Relaxed structures from a DFT study of interstitial H at the Σ3 (111)[1-10] symmetric tilt grain boundary in diamond-cubic Si

They can include metastable forms and reference structures, such as a clean host or a free molecule. Learned potentials proposed many of the starting structures, and made any amorphous part.

A periodic cell (HSi216, charge -1), relaxed in r2SCAN:
217
Lattice="16.3327 0 0 0 16.3327 0 0 0 16.3327" pbc="T T T"
Si 2.709 0.005 0.008
Si 8.166 -0.001 0.002
Si 5.441 2.722 0.002
Si 10.888 2.73 0.008
Si 2.731 5.449 0.001
Si 8.164 5.445 0.002
Si 13.599 5.441 0.008
Si 5.445 8.169 0.001
Si 10.884 8.166 0.002
Si 16.33 8.164 0.002
Si 2.719 10.89 0.002
Si 8.16 10.885 0.001
Si 13.607 10.888 0.002
Si 5.439 13.61 0.002
Si 10.88 13.599 0.002
Si 16.325 13.62 0.008
H 16.136 0.194 0.199
Si 15.156 1.175 1.179
Si 4.081 1.359 1.362
Si 9.529 1.359 1.363
Si 12.28 4.05 1.382
Si 1.365 4.107 1.366
Si 6.804 4.081 1.362
Si 4.088 6.809 1.361
Si 9.533 6.796 1.365
Si 14.97 6.8 1.363
Si 1.359 9.527 1.363
Si 6.808 9.522 1.364
Si 12.248 9.525 1.362
Si 4.086 12.243 1.367
Si 9.521 12.242 1.361
Si 14.971 12.248 1.362
Si 1.35 14.98 1.37
Si 6.802 14.971 1.363
Si 12.223 14.965 1.366
Si 13.699 2.631 2.634
Si 5.441 -0.001 2.725
Si 10.888 0.004 2.734
Si 2.713 2.719 2.723
Si 8.166 2.72 2.723
Si 5.442 5.442 2.724
Si 10.903 5.427 2.712
Si 16.325 5.441 2.734
Si 2.72 8.163 2.724
Si 8.17 8.159 2.722
Si 13.61 8.163 2.723
Si 5.447 10.882 2.723
Si 10.887 10.887 2.724
Si 16.33 10.889 2.725
Si 2.722 13.607 2.715
Si 8.166 13.61 2.724
Si 13.61 13.616 2.723
Si 0.024 16.305 2.786
Si 1.365 1.362 4.111
Si 6.804 1.359 4.085
Si 12.28 1.378 4.053
Si 14.952 4.049 4.053
Si 4.078 4.079 4.082
Si 9.536 4.078 4.081
Si 1.355 6.804 4.087
Si 6.807 6.801 4.084
Si 12.252 6.794 4.081
Si 4.082 9.524 4.084
Si 9.528 9.523 4.084
Si 14.97 9.525 4.085
Si 1.364 12.248 4.083
Si 6.805 12.247 4.084
Si 12.25 12.252 4.082
Si 4.081 14.965 4.083
Si 9.525 14.974 4.087
Si 14.967 14.964 4.111
Si 8.164 -0.002 5.449
Si 13.599 0.004 5.445
Si 5.442 2.721 5.445
Si 10.903 2.708 5.43
Si 16.325 2.73 5.445
Si 2.719 5.442 5.446
Si 8.171 5.438 5.442
Si 13.621 5.427 5.43
Si 5.444 8.162 5.445
Si 10.891 8.158 5.442
Si 16.331 8.166 5.449
Si 2.72 10.886 5.446
Si 8.166 10.885 5.445
Si 13.609 10.887 5.445
Si 5.444 13.609 5.446
Si 10.887 13.611 5.446
Si -0.001 13.599 5.453
Si 2.731 16.33 5.453
Si 4.087 1.358 6.812
Si 9.533 1.361 6.8
Si 14.97 1.359 6.804
Si 1.356 4.083 6.808
Si 6.807 4.081 6.804
Si 12.252 4.078 6.797
Si 4.082 6.803 6.806
Si 9.528 6.801 6.805
Si 14.968 6.796 6.8
Si 1.36 9.526 6.809
Si 6.804 9.525 6.806
Si 12.249 9.523 6.804
Si 4.081 12.248 6.806
Si 9.527 12.247 6.806
Si 14.971 12.242 6.812
Si 1.36 14.969 6.807
Si 6.803 14.97 6.809
Si 12.246 14.973 6.808
Si 10.884 -0.001 8.169
Si 16.33 -0.001 8.168
Si 2.72 2.72 8.167
Si 8.17 2.718 8.163
Si 13.609 2.72 8.166
Si 5.444 5.441 8.166
Si 10.891 5.438 8.162
Si 16.331 5.445 8.169
Si 2.721 8.165 8.168
Si 8.166 8.163 8.166
Si 13.611 8.159 8.163
Si -0.001 10.885 8.172
Si 5.442 10.887 8.168
Si 10.888 10.885 8.166
Si 2.72 13.609 8.169
Si 8.165 13.608 8.168
Si 13.609 13.61 8.167
Si 5.445 16.33 8.172
Si 1.359 1.359 9.53
Si 6.808 1.36 9.525
Si 12.248 1.359 9.529
Si 4.082 4.081 9.528
Si 9.528 4.08 9.526
Si 14.97 4.081 9.529
Si 1.36 6.806 9.53
Si 6.804 6.803 9.528
Si 12.249 6.801 9.526
Si 4.081 9.527 9.53
Si 9.526 9.525 9.528
Si 14.969 9.522 9.525
Si 1.358 12.25 9.532
Si 6.803 12.248 9.53
Si 12.248 12.247 9.528
Si 4.08 14.971 9.532
Si 9.524 14.97 9.53
Si 14.97 14.97 9.531
Si 2.719 -0.001 10.894
Si 13.607 -0.001 10.892
Si 5.447 2.72 10.886
Si 10.888 2.72 10.89
Si 16.33 2.722 10.892
Si 2.72 5.442 10.889
Si 8.167 5.441 10.889
Si 13.609 5.441 10.89
Si -0.002 8.169 10.888
Si 5.442 8.164 10.89
Si 10.888 8.162 10.889
Si 2.72 10.889 10.893
Si 8.165 10.887 10.89
Si 13.61 10.882 10.886
Si 5.44 13.609 10.892
Si 10.887 13.61 10.889
Si 16.33 13.61 10.894
Si 8.16 16.331 10.888
Si 4.086 1.364 12.247
Si 9.521 1.358 12.245
Si 14.971 6.809 12.245
Si 14.966 12.243 12.247
Si 14.971 1.358 12.252
Si 1.364 4.08 12.252
Si 6.805 4.081 12.251
Si 12.25 4.079 12.255
Si 4.081 6.803 12.251
Si 9.527 6.803 12.251
Si 1.358 9.528 12.253
Si 6.802 9.527 12.252
Si 12.248 9.524 12.251
Si 9.526 12.248 12.252
Si 4.076 12.253 12.256
Si 1.351 14.978 12.257
Si 6.801 14.971 12.253
Si 12.25 14.965 12.252
Si 5.439 -0.001 13.613
Si 16.324 0.005 13.623
Si 2.722 2.711 13.611
Si 8.166 2.72 13.613
Si 13.61 2.719 13.62
Si -0.001 5.449 13.602
Si 5.443 5.442 13.613
Si 10.887 5.442 13.614
Si 2.72 8.165 13.613
Si 8.165 8.165 13.612
Si 13.609 8.163 13.613
Si 5.44 10.889 13.613
Si 10.887 10.886 13.613
Si 16.33 10.89 13.613
Si 2.714 13.615 13.619
Si 8.164 13.609 13.613
Si 13.618 13.607 13.611
Si 10.88 16.331 13.602
Si 1.349 1.367 14.983
Si 6.803 1.36 14.974
Si 12.223 1.362 14.968
Si 4.081 4.08 14.968
Si 9.525 4.083 14.977
Si 14.967 4.107 14.968
Si 1.36 6.803 14.973
Si 6.803 6.806 14.973
Si 12.246 6.804 14.977
Si 4.08 9.528 14.975
Si 9.524 9.526 14.973
Si 14.97 9.527 14.974
Si 6.801 12.25 14.974
Si 12.249 12.248 14.968
Si 1.351 12.254 14.982
Si 4.076 14.979 14.982
Si 9.526 14.969 14.973
Si 14.963 14.98 14.984
Si 0.024 2.782 16.309
Si 13.548 16.306 16.31

A periodic cell (HSi216, charge -1), relaxed in r2SCAN:
217
Lattice="16.3327 0 0 0 16.3327 0 0 0 16.3327" pbc="T T T"
Si 2.719 -0.001 0.004
Si 13.606 0 0.007
Si 5.441 2.718 0.003
Si 10.885 2.72 0.004
Si 16.328 2.722 0.007
Si 2.719 5.439 -0.001
Si 8.164 5.441 0.002
Si 13.608 5.443 0.004
Si 10.887 8.165 0.002
Si 16.33 8.166 0.003
Si 2.72 10.886 0.001
Si 13.609 10.888 0.003
Si 5.443 13.608 0.001
Si 10.889 13.609 -0.001
Si 16.329 13.61 0.004
Si 8.163 16.33 0.003
Si 4.085 6.789 1.349
Si 9.54 12.242 1.349
Si 4.081 1.358 1.365
Si 9.525 1.356 1.363
Si 14.968 1.36 1.368
Si 1.359 4.082 1.365
Si 6.805 4.077 1.362
Si 12.248 4.081 1.364
Si 9.527 6.802 1.362
Si 14.972 6.803 1.363
Si 1.36 9.524 1.362
Si 6.807 9.522 1.355
Si 12.251 9.524 1.362
Si 4.085 12.243 1.359
Si 14.97 12.247 1.365
Si 1.358 14.97 1.365
Si 6.805 14.967 1.362
Si 12.247 14.969 1.365
Si 2.719 2.719 2.727
Si 8.164 2.716 2.724
Si 13.607 2.721 2.728
Si 5.444 5.436 2.721
Si 10.887 5.441 2.724
Si 16.33 5.442 2.726
Si 2.721 8.139 2.7
Si 8.166 8.163 2.723
Si 13.612 8.164 2.724
Si 0 10.887 2.726
Si 5.447 10.881 2.714
Si 10.892 10.885 2.721
Si 2.722 13.606 2.72
Si 8.189 13.607 2.7
Si 13.609 13.61 2.726
Si 5.442 16.327 2.726
Si 10.886 16.33 2.726
Si 16.331 16.33 2.729
Si 4.092 9.489 4.05
Si 6.839 12.236 4.049
Si 1.358 1.359 4.089
Si 6.802 1.355 4.087
Si 12.246 1.358 4.087
Si 4.081 4.081 4.085
Si 9.526 4.077 4.084
Si 14.97 4.082 4.087
Si 1.361 6.802 4.084
Si 6.807 6.795 4.082
Si 12.251 6.802 4.084
Si 9.534 9.522 4.082
Si 14.973 9.527 4.087
Si 12.248 12.247 4.085
Si 1.36 12.253 4.084
Si 4.075 14.967 4.085
Si 9.527 14.967 4.084
Si 14.969 14.97 4.089
Si 2.724 0.001 5.45
Si 13.605 0 5.449
Si 5.442 2.719 5.447
Si 10.886 2.719 5.448
Si 16.328 2.722 5.449
Si 2.72 5.44 5.446
Si 8.167 5.436 5.445
Si 13.609 5.443 5.448
Si 0.001 8.166 5.447
Si 5.447 8.154 5.441
Si 10.891 8.161 5.445
Si 2.711 10.824 5.383
Si 8.175 10.881 5.441
Si 13.609 10.887 5.447
Si 5.506 13.618 5.383
Si 10.888 13.608 5.446
Si 16.327 13.604 5.449
Si 8.163 16.328 5.446
Si 4.338 11.991 6.552
Si 4.077 1.364 6.811
Si 9.523 1.357 6.808
Si 14.943 1.384 6.811
Si 1.357 4.084 6.809
Si 6.803 4.081 6.808
Si 12.243 4.086 6.808
Si 4.084 6.799 6.804
Si 9.54 6.789 6.803
Si 14.971 6.806 6.808
Si 1.361 9.524 6.813
Si 6.839 9.489 6.796
Si 12.248 9.525 6.808
Si 9.53 12.244 6.804
Si 14.964 12.25 6.811
Si 1.293 15.034 6.799
Si 6.804 14.967 6.813
Si 12.245 14.971 6.809
H 3.4 12.929 7.485
Si 5.439 0 8.164
Si 10.885 -0.001 8.169
Si 16.293 0.035 8.181
Si 2.715 2.725 8.173
Si 8.162 2.719 8.169
Si 13.593 2.735 8.174
Si 5.443 5.441 8.168
Si 10.889 5.439 8.169
Si 16.329 5.444 8.169
Si 8.189 8.14 8.166
Si 2.722 8.16 8.166
Si 13.609 8.167 8.169
Si 5.506 10.823 8.179
Si 10.888 10.886 8.168
Si 16.328 10.89 8.164
Si 8.168 13.606 8.166
Si 13.602 13.613 8.173
Si 2.465 13.863 8.422
Si 1.352 1.37 9.537
Si 6.799 1.358 9.53
Si 12.241 1.363 9.532
Si 4.079 4.084 9.531
Si 9.523 4.082 9.53
Si 14.965 4.088 9.532
Si 1.358 6.805 9.53
Si 6.805 6.802 9.527
Si 12.247 6.806 9.53
Si 4.076 9.524 9.528
Si 9.527 9.524 9.528
Si 14.969 9.529 9.531
Si 12.245 12.249 9.531
Si 6.805 12.253 9.528
Si 9.524 14.97 9.53
Si 14.958 14.976 9.537
Si 1.294 12.239 9.595
Si 4.089 15.033 9.594
Si 2.708 0.034 10.928
Si 13.598 0.003 10.896
Si 5.439 2.722 10.893
Si 10.881 2.722 10.893
Si 16.326 2.729 10.896
Si 2.719 5.444 10.892
Si 8.163 5.442 10.891
Si 13.606 5.447 10.893
Si 5.442 8.165 10.888
Si 10.886 8.166 10.891
Si 16.331 8.169 10.89
Si 2.724 10.89 10.893
Si 8.164 10.886 10.888
Si 13.605 10.89 10.893
Si 5.439 13.604 10.893
Si 10.885 13.61 10.892
Si 16.294 13.621 10.928
Si 8.16 16.33 10.89
Si 9.525 6.804 12.249
Si 6.802 9.527 12.248
Si 4.079 1.384 12.277
Si 9.52 1.36 12.253
Si 14.967 1.361 12.255
Si 1.356 4.088 12.256
Si 6.802 4.082 12.251
Si 12.246 4.083 12.253
Si 4.08 6.806 12.251
Si 14.968 6.809 12.253
Si 1.358 9.529 12.252
Si 12.247 9.527 12.251
Si 9.524 12.247 12.251
Si 4.077 12.251 12.257
Si 14.944 12.25 12.277
Si 1.352 14.976 12.263
Si 6.8 14.97 12.252
Si 12.241 14.972 12.256
Si 5.439 0 13.616
Si 10.881 0 13.615
Si 16.326 0.002 13.623
Si 2.714 2.735 13.628
Si 8.161 2.721 13.614
Si 13.606 2.722 13.615
Si 5.441 5.442 13.612
Si 10.885 5.443 13.613
Si 16.328 5.447 13.615
Si 2.719 8.167 13.612
Si 8.164 8.164 13.609
Si 13.607 8.168 13.614
Si 5.442 10.887 13.612
Si 10.886 10.888 13.612
Si 16.328 10.89 13.615
Si 2.715 13.613 13.619
Si 8.162 13.609 13.612
Si 13.593 13.615 13.628
Si 1.356 1.363 14.98
Si 6.802 1.358 14.975
Si 12.246 1.36 14.975
Si 4.081 4.085 14.978
Si 9.524 4.081 14.973
Si 14.968 4.083 14.975
Si 1.359 6.806 14.974
Si 6.805 6.802 14.97
Si 12.248 6.804 14.973
Si 4.081 9.525 14.973
Si 9.527 9.524 14.97
Si 14.97 9.526 14.975
Si 1.357 12.248 14.976
Si 6.803 12.247 14.973
Si 12.244 12.247 14.978
Si 4.08 14.971 14.976
Si 9.523 14.969 14.974
Si 14.965 14.972 14.98
Si 5.444 8.161 16.33
Si 8.168 10.885 16.33

A periodic cell (HSi180, charge -1), relaxed in r2SCAN:
181
Lattice="11.549 0 0 5.7745 10.0017 0 0 0 31.4711" pbc="T T T"
Si 3.853 1.11 1.192
Si 7.704 1.11 1.195
Si 11.552 1.116 1.192
Si 5.783 4.446 1.184
Si 9.629 4.443 1.187
Si 13.472 4.441 1.192
Si 7.704 7.772 1.184
Si 11.553 7.777 1.195
Si 15.404 7.777 1.193
Si 3.859 3.338 1.969
Si 7.705 3.334 1.984
Si 11.545 3.337 1.992
Si 5.78 6.665 1.983
Si 9.628 6.664 1.984
Si 13.479 6.664 1.982
Si 7.701 9.992 1.969
Si 11.553 10 1.985
Si 15.405 9.999 1.982
Si 5.776 -0.001 4.343
Si 9.626 -0.001 4.339
Si 3.877 3.328 4.319
Si 7.713 3.323 4.343
Si 5.781 6.664 4.343
Si 9.64 6.662 4.343
Si 13.476 6.667 4.339
Si 7.718 9.982 4.319
Si 11.568 3.324 4.356
Si 1.96 2.203 5.051
Si 5.786 2.222 5.132
Si 9.64 2.217 5.128
Si 11.562 5.546 5.128
Si 3.853 5.55 5.122
Si 7.711 5.55 5.123
Si 5.782 8.891 5.122
Si 9.631 8.881 5.132
Si 13.477 8.889 5.125
H 11.821 3.177 6.775
Si 1.648 2.383 7.364
Si 5.716 2.207 7.492
Si 9.619 2.214 7.484
Si 7.711 5.55 7.484
Si 3.861 5.567 7.486
Si 11.554 5.566 7.484
Si 5.771 8.875 7.487
Si 9.608 8.949 7.492
Si 13.455 8.902 7.484
Si 7.669 1.13 8.249
Si 3.702 1.197 8.207
Si 11.518 7.797 8.248
Si 11.504 1.069 8.293
Si 5.779 4.439 8.252
Si 9.638 4.438 8.256
Si 13.488 4.506 8.293
Si 7.707 7.778 8.252
Si 15.387 7.786 8.253
Si 3.834 1.12 10.569
Si 7.683 1.111 10.609
Si 11.54 1.097 10.636
Si 5.769 4.446 10.612
Si 9.62 4.448 10.613
Si 13.482 4.46 10.636
Si 7.696 7.783 10.612
Si 11.54 7.793 10.609
Si 15.391 7.783 10.614
Si 1.93 0.004 11.4
Si 5.75 0.014 11.392
Si 9.607 0.003 11.407
Si 3.848 3.327 11.4
Si 7.695 3.334 11.396
Si 11.548 3.334 11.394
Si 5.77 6.67 11.394
Si 9.622 6.671 11.396
Si 13.463 6.681 11.407
Si 5.766 0.004 13.75
Si 1.924 0 13.754
Si 9.611 0 13.76
Si 3.849 3.334 13.754
Si 7.695 3.334 13.752
Si 11.546 3.335 13.75
Si 5.769 6.67 13.751
Si 9.62 6.67 13.752
Si 13.467 6.678 13.76
Si 1.923 2.223 14.542
Si 5.771 2.223 14.547
Si 9.621 2.225 14.543
Si 3.844 5.559 14.541
Si 7.695 5.558 14.541
Si 11.545 5.557 14.543
Si 5.769 8.893 14.541
Si 9.621 8.892 14.547
Si 13.462 8.896 14.553
Si 1.923 2.223 16.918
Si 5.773 2.223 16.922
Si 9.622 2.223 16.919
Si 3.847 5.558 16.918
Si 7.697 5.557 16.918
Si 11.546 5.557 16.919
Si 5.771 8.891 16.918
Si 9.622 8.89 16.922
Si 13.469 8.892 16.926
Si 1.922 0 17.71
Si 5.771 0.001 17.715
Si 9.622 0.001 17.711
Si 3.847 3.335 17.71
Si 7.698 3.335 17.711
Si 11.547 3.334 17.71
Si 5.772 6.668 17.709
Si 9.621 6.667 17.711
Si 13.471 6.668 17.711
Si 1.924 -0.001 20.064
Si 5.773 0 20.069
Si 9.624 0 20.066
Si 3.849 3.334 20.065
Si 7.699 3.334 20.065
Si 11.549 3.333 20.065
Si 5.774 6.668 20.064
Si 9.624 6.667 20.065
Si 13.473 6.667 20.066
Si 3.848 1.111 20.853
Si 7.699 1.111 20.853
Si 11.549 1.111 20.852
Si 5.774 4.445 20.852
Si 9.624 4.444 20.853
Si 13.473 4.444 20.852
Si 7.699 7.779 20.852
Si 11.549 7.778 20.853
Si 15.398 7.779 20.852
Si 3.85 1.111 23.209
Si 7.701 1.11 23.209
Si 11.551 1.111 23.209
Si 5.776 4.444 23.209
Si 9.626 4.444 23.209
Si 13.475 4.444 23.209
Si 7.701 7.778 23.209
Si 11.55 7.778 23.209
Si 15.4 7.778 23.209
Si 1.926 2.222 23.998
Si 5.776 2.221 23.996
Si 9.626 2.221 23.997
Si 3.851 5.555 23.996
Si 7.701 5.556 23.996
Si 11.551 5.555 23.997
Si 5.776 8.89 23.996
Si 9.626 8.89 23.996
Si 13.475 8.889 23.997
Si 1.927 2.221 26.355
Si 5.777 2.221 26.353
Si 9.628 2.221 26.353
Si 3.852 5.555 26.353
Si 7.702 5.555 26.353
Si 11.553 5.555 26.353
Si 5.777 8.89 26.353
Si 9.627 8.89 26.353
Si 13.477 8.889 26.354
Si 3.853 3.332 27.141
Si 7.703 3.332 27.138
Si 11.552 3.333 27.142
Si 5.777 6.667 27.138
Si 9.628 6.667 27.138
Si 13.476 6.667 27.141
Si 7.702 10 27.141
Si 11.552 10 27.141
Si 15.401 10 27.142
Si 3.854 3.333 29.496
Si 7.704 3.332 29.492
Si 11.553 3.332 29.497
Si 5.778 6.667 29.492
Si 9.629 6.666 29.492
Si 13.478 6.666 29.497
Si 7.703 10 29.496
Si 11.553 10 29.497
Si 15.403 10 29.497
Si 3.854 1.109 30.286
Si 7.703 1.11 30.288
Si 11.553 1.109 30.288
Si 5.781 4.445 30.281
Si 9.626 4.445 30.284
Si 13.478 4.444 30.288
Si 7.704 7.774 30.281
Si 11.553 7.777 30.288
Si 15.403 7.777 30.287

A periodic cell (HSi180, charge -1), relaxed in r2SCAN:
181
Lattice="11.549 0 0 5.7745 10.0017 0 0 0 31.4711" pbc="T T T"
Si 3.845 1.115 1.192
Si 7.693 1.109 1.193
Si 11.544 1.109 1.191
Si 5.769 4.442 1.187
Si 9.614 4.445 1.185
Si 13.474 4.44 1.192
Si 7.694 7.771 1.185
Si 11.542 7.775 1.192
Si 15.394 7.775 1.193
Si 3.853 3.336 1.991
Si 7.693 3.332 1.984
Si 11.539 3.337 1.97
Si 5.77 6.663 1.984
Si 9.618 6.664 1.985
Si 13.467 6.663 1.981
Si 7.697 9.991 1.969
Si 11.541 9.998 1.981
Si 15.394 9.999 1.983
Si 7.683 3.322 4.343
Si 11.52 3.326 4.32
Si 5.756 6.66 4.343
Si 9.615 6.663 4.344
Si 13.469 6.666 4.338
Si 7.678 9.98 4.32
Si 11.545 9.999 4.338
Si 15.394 9.999 4.341
Si 3.829 3.322 4.355
Si 1.888 2.201 5.052
Si 5.756 2.216 5.127
Si 9.61 2.22 5.131
Si 3.834 5.545 5.127
Si 7.686 5.549 5.124
Si 11.543 5.549 5.123
Si 5.765 8.88 5.131
Si 9.614 8.89 5.123
Si 13.468 8.887 5.124
H 3.578 3.178 6.783
Si 2.197 2.381 7.366
Si 5.776 2.212 7.483
Si 9.678 2.206 7.492
Si 7.684 5.548 7.485
Si 3.841 5.564 7.483
Si 11.533 5.565 7.487
Si 5.786 8.947 7.491
Si 9.624 8.874 7.487
Si 13.489 8.899 7.483
Si 7.726 1.128 8.247
Si 11.692 1.195 8.206
Si 15.426 7.795 8.247
Si 3.891 1.067 8.293
Si 5.758 4.436 8.256
Si 9.616 4.437 8.253
Si 13.456 4.505 8.293
Si 7.688 7.777 8.253
Si 11.557 7.784 8.253
Si 3.856 1.096 10.636
Si 7.713 1.111 10.608
Si 11.561 1.119 10.568
Si 5.776 4.447 10.613
Si 9.626 4.445 10.613
Si 13.463 4.46 10.636
Si 7.699 7.782 10.613
Si 11.553 7.782 10.614
Si 15.404 7.793 10.608
Si 1.917 0.004 11.399
Si 5.789 0.002 11.406
Si 9.646 0.013 11.39
Si 3.848 3.334 11.393
Si 7.701 3.333 11.397
Si 11.547 3.327 11.399
Si 5.774 6.671 11.397
Si 9.626 6.67 11.395
Si 13.482 6.681 11.406
Si 9.631 0.005 13.748
Si 3.85 3.336 13.75
Si 1.924 0 13.753
Si 5.785 0.001 13.759
Si 7.701 3.336 13.753
Si 11.547 3.335 13.754
Si 5.776 6.671 13.753
Si 9.627 6.671 13.752
Si 13.478 6.679 13.759
Si 1.925 2.224 14.542
Si 5.775 2.226 14.543
Si 9.625 2.224 14.547
Si 3.852 5.558 14.543
Si 7.701 5.559 14.542
Si 11.553 5.56 14.541
Si 5.775 8.893 14.547
Si 9.628 8.894 14.541
Si 13.484 8.898 14.552
Si 1.925 2.225 16.918
Si 5.775 2.225 16.919
Si 9.625 2.224 16.922
Si 3.851 5.558 16.919
Si 7.701 5.559 16.919
Si 11.55 5.559 16.918
Si 5.775 8.892 16.922
Si 9.626 8.893 16.918
Si 13.477 8.894 16.925
Si 1.926 0.002 17.709
Si 5.776 0.003 17.71
Si 9.627 0.003 17.715
Si 3.85 3.336 17.71
Si 7.699 3.336 17.711
Si 11.55 3.337 17.709
Si 5.775 6.669 17.711
Si 9.625 6.67 17.71
Si 13.475 6.67 17.71
Si 1.925 0.002 20.064
Si 5.774 0.002 20.065
Si 9.625 0.002 20.068
Si 3.849 3.335 20.065
Si 7.699 3.336 20.066
Si 11.549 3.336 20.064
Si 5.774 6.669 20.066
Si 9.624 6.669 20.065
Si 13.474 6.669 20.065
Si 3.849 1.113 20.852
Si 7.699 1.113 20.852
Si 11.55 1.113 20.853
Si 5.773 4.446 20.853
Si 9.624 4.447 20.852
Si 13.473 4.446 20.852
Si 7.699 7.781 20.852
Si 11.549 7.781 20.852
Si 15.398 7.78 20.852
Si 3.847 1.112 23.209
Si 7.697 1.112 23.209
Si 11.548 1.112 23.209
Si 5.772 4.445 23.21
Si 9.623 4.446 23.209
Si 13.472 4.445 23.209
Si 7.698 7.779 23.209
Si 11.547 7.779 23.209
Si 15.397 7.779 23.209
Si 1.923 2.223 23.998
Si 5.772 2.222 23.997
Si 9.623 2.223 23.996
Si 3.847 5.556 23.997
Si 7.697 5.557 23.997
Si 11.548 5.556 23.997
Si 5.772 8.891 23.996
Si 9.622 8.891 23.997
Si 13.472 8.891 23.996
Si 1.922 2.222 26.355
Si 5.771 2.221 26.353
Si 9.622 2.222 26.353
Si 3.846 5.555 26.353
Si 7.696 5.555 26.354
Si 11.547 5.555 26.353
Si 5.772 8.89 26.353
Si 9.621 8.89 26.353
Si 13.471 8.889 26.353
Si 1.921 -0.001 27.142
Si 3.846 3.333 27.142
Si 7.696 3.332 27.139
Si 11.546 3.333 27.142
Si 5.77 6.667 27.139
Si 9.621 6.667 27.138
Si 13.471 6.667 27.141
Si 11.546 10.001 27.141
Si 15.395 10 27.14
Si 3.845 3.332 29.497
Si 7.694 3.331 29.492
Si 11.545 3.333 29.497
Si 5.769 6.665 29.492
Si 9.62 6.666 29.492
Si 13.469 6.666 29.496
Si 7.696 9.999 29.497
Si 11.545 10 29.496
Si 15.394 10 29.495
Si 3.846 1.109 30.288
Si 7.695 1.109 30.287
Si 11.544 1.109 30.286
Si 5.772 4.444 30.284
Si 9.617 4.444 30.282
Si 13.469 4.444 30.288
Si 7.694 7.774 30.282
Si 11.544 7.777 30.287
Si 15.395 7.777 30.287
